Calculations on C<sub>10</sub>H<sub>22</sub>MnN<sub>4</sub>O<sub>16</sub>P<sub>4</sub> (P-1) (pressurized to 7.5 GPa) with HSE (remark: doubtful) yield a hole mass (harmonic mean over directions) of 8.845 m_e. With GGA-PBEsol, we obtain for Pb4S2SeTe (R-3m) (R-3m order with 20% unlike pairs) (remark: doubtful: the gap is so narrow that the bands may be inverted) a hole mass (harmonic mean over directions) of 0.116 m_e. With HISS, we obtain for Tl2MnSiTe4 (I-42m) a hole mass (harmonic mean over directions) of 0.520 m_e and a largest spin moment on one atom of 4.683 μB. With r²SCAN, we obtain for Y<sub>3</sub>TaO<sub>7</sub> (Cmcm) (+6.75% [001]/[100] shear strain) a hole mass (harmonic mean over directions) of 1.873 m_e, an energy relative to the unstrained cell of 19.28 meV/atom and a shear stress of 6.924 GPa. Calculations on CaC<sub>4</sub>O<sub>4</sub> (I4<sub>1</sub>/amd) with LAK (remark: doubtful) yield a hole mass (harmonic mean over directions) of 3.139 m_e. With r²SCAN, we obtain for Pb<sub>3</sub>Cd<sub>2</sub>S<sub>5</sub> (I4/mmm) ((100) biaxial strain, ε = -1.5%) a hole mass (harmonic mean over directions) of 0.262 m_e, an energy relative to the unstrained cell of 3.898 meV/atom and a mean in-plane stress, positive in tension of -1.755 GPa. Calculations on BaFeTeO<sub>6</sub> (P312) with mBEEF yield a hole mass (harmonic mean over directions) of 3.877 m_e and a largest spin moment on one atom of 1.731 μB. With r²SCAN, we obtain for zircon-type LuVO<sub>4</sub> (I4<sub>1</sub>/amd) ((001) biaxial strain, ε = +3%) a hole mass (harmonic mean over directions) of 4.650 m_e, an energy relative to the unstrained cell of 16.52 meV/atom and a mean in-plane stress, positive in tension of 6.966 GPa. Calculations on C<sub>12</sub>H<sub>12</sub>Cl<sub>4</sub>N<sub>2</sub>Ni (P-1) with HSE06+D3(BJ) (remark: doubtful) yield a hole mass (harmonic mean over directions) of 2.919 m_e. Calculations on K<sub>2</sub>Ga<sub>2</sub>IBr<sub>5</sub> (P1) with LDA yield a hole mass (harmonic mean over directions) of 0.641 m_e. Calculations on CsLaCdSe<sub>3</sub> (Cmcm) with r²SCAN yield a hole mass (harmonic mean over directions) of 0.729 m_e. With r2SCAN+rVV10, we obtain for GeBi<sub>2</sub>Te<sub>4</sub> (R-3m) a hole mass (harmonic mean over directions) of 0.162 m_e. With LDA, we obtain for Cd<sub>2</sub>SeTe (P-4m2) (uniaxial strain ∥ [100]: +3%) a hole mass (harmonic mean over directions) of 0.129 m_e, an energy relative to the unstrained cell of 3.695 meV/atom and a uniaxial stress, positive in tension of 1.300 GPa. Calculations on Cs<sub>2</sub>InBr<sub>5</sub> (P4/mmm) with GGA-PBEsol (remark: doubtful) yield a hole mass (harmonic mean over directions) of 1.117 m_e. Calculations on NaLiZrF<sub>6</sub> (P312) (at the lattice parameters of NaLiTiF<sub>6</sub>) with OFR2 yield a hole mass (harmonic mean over directions) of 2.117 m_e. Calculations on HfZr<sub>2</sub>Se<sub>6</sub> (P-31c) with rev-vdW-DF2 (remark: doubtful: the gap is so narrow that the bands may be inverted) yield a hole mass (harmonic mean over directions) of 0.413 m_e. With r²SCAN, we obtain for TiMnO4 (P21/c) (+1% biaxial strain in the (001) plane) a hole mass (harmonic mean over directions) of 2.176 m_e, a largest spin moment on one atom of 2.753 μB, an energy relative to the unstrained cell of 2.294 meV/atom and a mean in-plane stress, positive in tension of 4.166 GPa. Calculations on C<sub>16</sub>H<sub>11</sub>ClO (P1) (uniaxial strain ∥ [010]: +2.25%) with r2SCAN+D3(BJ) yield a hole mass (harmonic mean over directions) of 2.949 m_e, an energy relative to the unstrained cell of 0.111 meV/atom and a uniaxial stress, positive in tension of 0.201 GPa. With GGA-PBEsol, we obtain for Cs<sub>2</sub>HfF<sub>4</sub>Br<sub>2</sub> (C2/m) (remark: doubtful) a hole mass (harmonic mean over directions) of 3.523 m_e and a longitudinal speed of sound in a polycrystal of 2.078 km/s. Calculations on BiAsSe<sub>3</sub> (P2<sub>1</sub>/m) with r²SCAN yield a hole mass (harmonic mean over directions) of 0.445 m_e. Calculations on B<sub>6</sub>As<sub>5</sub>Sb (Cm) with r²SCAN yield a hole mass (harmonic mean over directions) of 0.228 m_e. Calculations on Sr<sub>2</sub>SiCN<sub>4</sub> (C2/m) ((001) biaxial strain, ε = -1.6%) with GGA-PBEsol yield a hole mass (harmonic mean over directions) of 1.175 m_e, an energy relative to the unstrained cell of 2.248 meV/atom and a mean in-plane stress, positive in tension of -1.127 GPa. Calculations on Sr<sub>3</sub>Sb<sub>2</sub>O<sub>8</sub> (R-3m) with GGA-PBEsol (remark: doubtful) yield a hole mass (harmonic mean over directions) of 2.336 m_e. With GGA-PBEsol, we obtain for Ca<sub>3</sub>PbSn<sub>2</sub>O<sub>9</sub> (P-3m1) a hole mass (harmonic mean over directions) of 1.140 m_e. With r2SCAN+D3(BJ), we obtain for C26H10F4S4 (P21/c) (at 0.5 GPa) a hole mass (harmonic mean over directions) of 4.558 m_e. Calculations on C<sub>2</sub>H<sub>12</sub>N<sub>12</sub>O<sub>4</sub> (C2/c) (pressurized to 3 GPa) with r2SCAN+D4 (remark: doubtful) yield a hole mass (harmonic mean over directions) of 9.009 m_e. With r2SCAN+D3(BJ), we obtain for C<sub>3</sub>H<sub>9</sub>ClSi (P2<sub>1</sub>/m) (+1.8% [001]/[010] shear strain) (remark: doubtful) a hole mass (harmonic mean over directions) of 2.057 m_e. In the lab, unstrained ZnO (P63mc) shows a hole mass of 0.59 m_e (overall value). With HSE, we obtain for rocksalt ZnO (uniaxial strain ∥ [111]: -1%) (remark: doubtful) a hole mass (harmonic mean over directions) of 0.740 m_e. With TASK, we obtain for CsAlS<sub>2</sub> (C2/c) a hole mass (harmonic mean over directions) of 2.149 m_e. Calculations on Sr<sub>2</sub>LaTaO<sub>6</sub> (R-3) with GGA-PBEsol (remark: doubtful) yield a hole mass (harmonic mean over directions) of 3.011 m_e. Calculations on LiH<sub>4</sub>PCO<sub>3</sub> (P2<sub>1</sub>/c) (uniaxial strain ∥ [010]: -1.2%) with rVV10 (remark: doubtful) yield a hole mass (harmonic mean over directions) of 4.345 m_e. Calculations on Al2GeS (I-42d) (at 2 GPa) with mBJ yield a hole mass (harmonic mean over directions) of 0.630 m_e and a median energy of the optical transitions of 4.485 eV.